{"compound": "tetragonal Ga8CoSc2", "space_group": "P4/mmm", "method": "DFT-r2SCAN", "N_3d(EF) of Sc in states/(eV·Sc atom)": 0.46, "N_3d(EF) of Co in states/(eV·Co atom)": 0.64, "N_4s(EF) of Ga in states/(eV·Ga atom)": 0.048, "N_4p(EF) of Ga in states/(eV·Ga atom)": 0.19}